Calculated properties

tetragonal CaMgAu2 [P4/mmm] by r2SCAN meta-GGA -> D(E) averaged from about 0.4 eV below to about 0.4 eV above EF 0.387 states/eV per atom
Sr2AgPdAu8 [P-6m2] by rSCAN (remark: doubtful) -> D(E) averaged from about 0.4 eV below to about 0.4 eV above EF 0.302 states/eV per atom
FeBiO4 [Cmmm], neutral Bi-on-Fe antisite, 24-atom cell by OFR2 -> D(E) averaged from about 0.4 eV below to about 0.4 eV above EF 0.249 states/eV per atom, DOS spin polarization near EF -1.40 %, total spin moment per cell 13.5 μ_B, largest local spin magnetic moment μ_spin 3.884 μ_B
rhombohedral MgY3Sc3Se8 [R-3m], neutral V(Se) center (5-fold site), simulation box of 30 atoms by GGA-PBEsol -> D(E) averaged from about 0.4 eV below to about 0.4 eV above EF 0.326 states/eV per atom
tetragonal MgZr2Mo [P4/mmm], neutral H(i) center, simulation box of 32 atoms by r2SCAN meta-GGA -> D(E) averaged from about 0.4 eV below to about 0.4 eV above EF 0.833 states/eV per atom
tetragonal ordered ZrCuGe0.5Si0.5As [P-4m2] by SOGGA11 -> D(E) averaged from about 0.4 eV below to about 0.4 eV above EF 0.201 states/eV per atom
rhombohedral WSn3S4Se4 [R3m], P(S) center (next to 3 Sn), 1 out of 8 by LDA+SOC (remark: doubtful: the average over energy may be far from the value at the Fermi level itself, and can even change the other way) -> D(E) averaged from about 0.4 eV below to about 0.4 eV above EF 0.429 states/eV per atom
SrLaAl2O6 [P4/mmm] by TM -> D(E) averaged from about 0.4 eV below to about 0.4 eV above EF 0.578 states/eV per atom
tetragonal CaPt2B2C [I4/mmm], neutral C(B) center, simulation box of 30 atoms by HSE12s -> D(E) averaged from about 0.4 eV below to about 0.4 eV above EF 0.142 states/eV per atom
triclinic Ca3Au8Sn3 [P-1] by HSE06 hybrid DFT -> D(E) averaged from about 0.4 eV below to about 0.4 eV above EF 0.328 states/eV per atom
rhombohedral HfZrCS [R3m], neutral V(S) center, simulation box of 28 atoms by r2SCAN meta-GGA -> D(E) averaged from about 0.4 eV below to about 0.4 eV above EF 0.219 states/eV per atom
rock-salt titanium(IV) carbide, Re(Ti) center, dopant: Re, 12.5% by r2SCAN meta-GGA -> D(E) averaged from about 0.4 eV below to about 0.4 eV above EF 0.329 states/eV per atom
tetragonal Pt5CdP [P4/mmm], Al(Cd) center, 1 out of 4 by HSE06 hybrid DFT -> D(E) averaged from about 0.4 eV below to about 0.4 eV above EF 0.260 states/eV per atom
monoclinic MnFe3Ni4 [P2/m], neutral V(Mn) center, simulation box of 32 atoms by r2SCAN meta-GGA -> D(E) averaged from about 0.4 eV below to about 0.4 eV above EF 0.631 states/eV per atom, DOS spin polarization near EF -53.69 %, total spin moment per cell 54.31 μ_B, largest local spin magnetic moment μ_spin 3.585 μ_B
A15 triniobium aluminide [Pm-3n], Li(Al) center, dopant: Li, 25% by HSE12s -> D(E) averaged from about 0.4 eV below to about 0.4 eV above EF 1.013 states/eV per atom
tetragonal Hf5Rh4Cu [P4/mmm], neutral V(Cu) center, simulation box of 40 atoms by r2SCAN meta-GGA -> D(E) averaged from about 0.4 eV below to about 0.4 eV above EF 0.773 states/eV per atom